First-principles data

Within HSE12s, a (110) slab of Ta₃NbC (C2/m) (12.5 Å thick) is found to have a computed band gap Eg of 0.00 eV.